Q: What does r2SCAN meta-GGA give for LiAgPd₂F₈ [Cmmm]?
A: The density of states effective mass for electrons is 2.3 m₀, the effective density of states in the conduction band at 300 K is 9e+19 cm⁻³, the energy distance to the next-lowest conduction band with the same spin orientation is 0.58 eV, the hole effective mass is 2.1 m₀, the hole DOS effective mass is 6.5 m₀ and the NV (300 K) is 4.2e+20 cm⁻³.

Task: estimate the r²SCAN+rVV10 result for CsCeS₂F [P2₁/m].
Answer: density of states effective mass for electrons 29 m₀, effective density of states in the conduction band at 300 K 3.9e+21 cm⁻³, splitting between the lowest and second-lowest conduction bands 0.00 eV, hole effective mass 3.9 m₀, hole DOS effective mass 8.3 m₀ and NV (300 K) 6e+20 cm⁻³

Q: What does r²SCAN+rVV10 give for C₃BiH₉ [P1̄]?
A: The density of states effective mass for electrons is 0.94 m₀, the effective density of states in the conduction band at 300 K is 2.3e+19 cm⁻³, the splitting between the lowest and second-lowest conduction bands is 0.12 eV, the hole effective mass is 2.4 m₀, the hole DOS effective mass is 3.7 m₀ and the NV (300 K) is 1.8e+20 cm⁻³.

Task: estimate the r2SCAN meta-GGA result for RbIrS₂ [R3m].
Answer: density of states effective mass for electrons 1.7 m₀, effective density of states in the conduction band at 300 K 5.5e+19 cm⁻³, splitting between the lowest and second-lowest conduction bands 0.95 eV, hole effective mass 1.1 m₀, hole DOS effective mass 4.7 m₀ and NV (300 K) 2.5e+20 cm⁻³

Task: estimate the r2SCAN meta-GGA result for Ba₂LaCu₅S₆ [C2/m].
Answer: density of states effective mass for electrons 1.1 m₀, effective density of states in the conduction band at 300 K 2.8e+19 cm⁻³, splitting between the lowest and second-lowest conduction bands 0.52 eV, hole effective mass 1.3 m₀, hole DOS effective mass 1.7 m₀ and NV (300 K) 5.4e+19 cm⁻³

Task: estimate the r2SCAN meta-GGA result for Sr₂NbN₃ [C2/c].
Answer: density of states effective mass for electrons 4.3 m₀, effective density of states in the conduction band at 300 K 2.2e+20 cm⁻³, splitting between the lowest and second-lowest conduction bands 0.00 eV, hole effective mass 2.5 m₀, hole DOS effective mass 2.8 m₀ and NV (300 K) 1.2e+20 cm⁻³

Q: What does r²SCAN+rVV10 give for Ag₄IBrCl₂ [I4̄]?
A: The density of states effective mass for electrons is 0.26 m₀, the effective density of states in the conduction band at 300 K is 3.3e+18 cm⁻³, the splitting between the lowest and second-lowest conduction bands is 2.93 eV, the hole effective mass is 1.4 m₀, the hole DOS effective mass is 2.4 m₀ and the NV (300 K) is 9.2e+19 cm⁻³.

Q: What does r2SCAN meta-GGA give for Cs₂Mg₃H₈ [C2/m]?
A: The density of states effective mass for electrons is 0.53 m₀, the effective density of states in the conduction band at 300 K is 9.6e+18 cm⁻³, the splitting between the lowest and second-lowest conduction bands is 0.90 eV, the hole effective mass is 1.6 m₀, the hole DOS effective mass is 3.4 m₀ and the NV (300 K) is 1.6e+20 cm⁻³.

Task: estimate the r2SCAN meta-GGA result for TlScMo₂O₈ [P3̄m1].
Answer: density of states effective mass for electrons 3.5 m₀, effective density of states in the conduction band at 300 K 1.6e+20 cm⁻³, splitting between the lowest and second-lowest conduction bands 0.00 eV, hole effective mass 1.9 m₀, hole DOS effective mass 2.6 m₀ and NV (300 K) 1.1e+20 cm⁻³

Q: What does r2SCAN meta-GGA give for barium magnesium carbonate (BaMg(CO₃)₂) [R3̄c]?
A: The density of states effective mass for electrons is 1.0 m₀, the effective density of states in the conduction band at 300 K is 2.7e+19 cm⁻³, the splitting between the lowest and second-lowest conduction bands is 0.07 eV, the hole effective mass is 2.7 m₀, the hole DOS effective mass is 2.9 m₀ and the NV (300 K) is 1.2e+20 cm⁻³.

Task: estimate the r2SCAN meta-GGA result for Na3Cd2AuO6 [C2/m].
Answer: density of states effective mass for electrons 2.6 m₀, effective density of states in the conduction band at 300 K 1e+20 cm⁻³, splitting between the lowest and second-lowest conduction bands 0.32 eV, hole effective mass 2.3 m₀, hole DOS effective mass 3.6 m₀ and NV (300 K) 1.7e+20 cm⁻³

Task: estimate the r2SCAN meta-GGA result for BiTi₂TaO₈ [C2/m].
Answer: density of states effective mass for electrons 3.6 m₀, effective density of states in the conduction band at 300 K 1.7e+20 cm⁻³, splitting between the lowest and second-lowest conduction bands 0.07 eV, hole effective mass 0.71 m₀, hole DOS effective mass 1.6 m₀ and NV (300 K) 5e+19 cm⁻³

Q: What does r²SCAN+U give for RbBa₂Ni₂F₉ [R3m]?
A: The density of states effective mass for electrons is 14 m₀, the effective density of states in the conduction band at 300 K is 1.3e+21 cm⁻³, the energy distance to the next-lowest conduction band with the same spin orientation is 0.05 eV, the energy distance to the bottom of the conduction band of opposite spin is 0.02 eV, the hole DOS effective mass is 33 m₀ and the NV (300 K) is 4.8e+21 cm⁻³.

Task: estimate the r²SCAN+rVV10 result for Na8Bi2Se [Immm].
Answer: density of states effective mass for electrons 0.080 m₀, effective density of states in the conduction band at 300 K 5.7e+17 cm⁻³, splitting between the lowest and second-lowest conduction bands 1.71 eV, hole effective mass 0.58 m₀, hole DOS effective mass 1.2 m₀ and NV (300 K) 3.3e+19 cm⁻³

Task: estimate the r²SCAN+rVV10 result for C₄H₁₂FeN₁₀S₄ [P1̄].
Answer: density of states effective mass for electrons 5.7 m₀, effective density of states in the conduction band at 300 K 3.4e+20 cm⁻³, splitting between the lowest and second-lowest conduction bands 0.47 eV, hole effective mass 7.6 m₀, hole DOS effective mass 6.6 m₀ and NV (300 K) 4.3e+20 cm⁻³

Task: estimate the r2SCAN meta-GGA result for Na₂BiAcF₈ [Pmmm].
Answer: density of states effective mass for electrons 1.1 m₀, effective density of states in the conduction band at 300 K 2.8e+19 cm⁻³, splitting between the lowest and second-lowest conduction bands 0.91 eV, hole effective mass 3.1 m₀, hole DOS effective mass 4.5 m₀ and NV (300 K) 2.4e+20 cm⁻³

Q: What does r2SCAN meta-GGA give for Ga3SiCN3 [Pm]?
A: The density of states effective mass for electrons is 0.26 m₀, the effective density of states in the conduction band at 300 K is 3.3e+18 cm⁻³, the splitting between the lowest and second-lowest conduction bands is 1.66 eV, the hole effective mass is 0.86 m₀, the hole DOS effective mass is 1.1 m₀ and the NV (300 K) is 3.1e+19 cm⁻³.

Task: estimate the r2SCAN meta-GGA result for NaCuUS₃ [Cmcm].
Answer: density of states effective mass for electrons 3.3 m₀, effective density of states in the conduction band at 300 K 1.5e+20 cm⁻³, energy distance to the next-lowest conduction band with the same spin orientation 0.25 eV, energy distance to the bottom of the conduction band of opposite spin 0.99 eV, hole effective mass 7.1 m₀ and hole DOS effective mass 7.6 m₀

Q: What does r²SCAN+rVV10 give for C22H16Ag4N14O12 [P-1]?
A: The density of states effective mass for electrons is 7.9 m₀, the effective density of states in the conduction band at 300 K is 5.5e+20 cm⁻³, the splitting between the lowest and second-lowest conduction bands is 0.65 eV, the hole effective mass is 29 m₀, the hole DOS effective mass is 9.4 m₀ and the NV (300 K) is 7.2e+20 cm⁻³.

Q: What does r²SCAN+rVV10 give for RbPr₂CuS₄ [Cmcm]?
A: The density of states effective mass for electrons is 0.82 m₀, the effective density of states in the conduction band at 300 K is 1.9e+19 cm⁻³, the splitting between the lowest and second-lowest conduction bands is 0.00 eV, the hole effective mass is 1.7 m₀, the hole DOS effective mass is 1.9 m₀ and the NV (300 K) is 6.8e+19 cm⁻³.

Task: estimate the r²SCAN+U result for In₃CrF₆ [Fm3̄m].
Answer: density of states effective mass for electrons 1.7 m₀, effective density of states in the conduction band at 300 K 5.3e+19 cm⁻³, energy distance to the next-lowest conduction band with the same spin orientation 0.28 eV, hole effective mass 2.7 m₀, hole DOS effective mass 5.5 m₀ and NV (300 K) 3.3e+20 cm⁻³

Task: estimate the r²SCAN+U result for MgGa₂VO₆ [P1].
Answer: density of states effective mass for electrons 3.8 m₀, effective density of states in the conduction band at 300 K 1.9e+20 cm⁻³, energy distance to the next-lowest conduction band with the same spin orientation 0.19 eV, energy distance to the bottom of the conduction band of opposite spin 0.76 eV, hole effective mass 7.3 m₀ and hole DOS effective mass 9.0 m₀

Task: estimate the r²SCAN+rVV10 result for Rb₄PbU₃S₁₂ [Im3̄m].
Answer: density of states effective mass for electrons 7.4 m₀, effective density of states in the conduction band at 300 K 5e+20 cm⁻³, splitting between the lowest and second-lowest conduction bands 0.00 eV, hole effective mass 0.63 m₀, hole DOS effective mass 3.3 m₀ and NV (300 K) 1.5e+20 cm⁻³

Q: What does r2SCAN meta-GGA give for NaIF₆ [R3̄]?
A: The density of states effective mass for electrons is 8.4 m₀, the effective density of states in the conduction band at 300 K is 6.1e+20 cm⁻³, the splitting between the lowest and second-lowest conduction bands is 0.11 eV, the hole effective mass is 16 m₀, the hole DOS effective mass is 31 m₀ and the NV (300 K) is 4.4e+21 cm⁻³.

Task: estimate the r²SCAN+U result for Na2FeAlO4 [P2/m].
Answer: density of states effective mass for electrons 6.8 m₀, effective density of states in the conduction band at 300 K 4.4e+20 cm⁻³, energy distance to the next-lowest conduction band with the same spin orientation 0.58 eV, hole effective mass 2.1 m₀, hole DOS effective mass 6.9 m₀ and NV (300 K) 4.5e+20 cm⁻³

Q: What does r2SCAN meta-GGA give for AgSnO(AsO4) [C2/c]?
A: The density of states effective mass for electrons is 0.32 m₀, the effective density of states in the conduction band at 300 K is 4.6e+18 cm⁻³, the splitting between the lowest and second-lowest conduction bands is 2.72 eV, the hole effective mass is 4.0 m₀, the hole DOS effective mass is 3.7 m₀ and the NV (300 K) is 1.8e+20 cm⁻³.

Q: What does r²SCAN+rVV10 give for AcH₂Br [P3̄m1]?
A: The density of states effective mass for electrons is 1.8 m₀, the effective density of states in the conduction band at 300 K is 6.1e+19 cm⁻³, the splitting between the lowest and second-lowest conduction bands is 1.57 eV, the hole effective mass is 0.71 m₀, the hole DOS effective mass is 1.5 m₀ and the NV (300 K) is 4.5e+19 cm⁻³.

Task: estimate the r²SCAN+U+rVV10 result for RbBa₂Cr₂Cl₁₁ [I4/mmm].
Answer: density of states effective mass for electrons 2.0 m₀, effective density of states in the conduction band at 300 K 6.9e+19 cm⁻³, energy distance to the next-lowest conduction band with the same spin orientation 0.41 eV, hole effective mass 2.8 m₀, hole DOS effective mass 9.2 m₀ and NV (300 K) 7e+20 cm⁻³

Q: What does r²SCAN+rVV10 give for Cs₄AgAuAs₂ [C2/m]?
A: The density of states effective mass for electrons is 0.64 m₀, the effective density of states in the conduction band at 300 K is 1.3e+19 cm⁻³, the splitting between the lowest and second-lowest conduction bands is 0.45 eV, the hole effective mass is 1.5 m₀, the hole DOS effective mass is 1.5 m₀ and the NV (300 K) is 4.6e+19 cm⁻³.

Task: estimate the r2SCAN meta-GGA result for TlGdW₂O₈ [P3̄m1].
Answer: density of states effective mass for electrons 2.5 m₀, effective density of states in the conduction band at 300 K 9.8e+19 cm⁻³, energy distance to the next-lowest conduction band with the same spin orientation 0.00 eV, energy distance to the bottom of the conduction band of opposite spin 0.16 eV, hole effective mass 2.9 m₀ and hole DOS effective mass 4.4 m₀

Task: estimate the r²SCAN+rVV10 result for RbGaHfSe3 [P21/m].
Answer: density of states effective mass for electrons 1.4 m₀, effective density of states in the conduction band at 300 K 4e+19 cm⁻³, splitting between the lowest and second-lowest conduction bands 0.34 eV, hole effective mass 1.2 m₀, hole DOS effective mass 2.2 m₀ and NV (300 K) 7.9e+19 cm⁻³

Task: estimate the r2SCAN meta-GGA result for RbCdClF₂ [P4mm].
Answer: density of states effective mass for electrons 0.45 m₀, effective density of states in the conduction band at 300 K 7.6e+18 cm⁻³, splitting between the lowest and second-lowest conduction bands 3.97 eV, hole effective mass 5.4 m₀, hole DOS effective mass 15 m₀ and NV (300 K) 1.4e+21 cm⁻³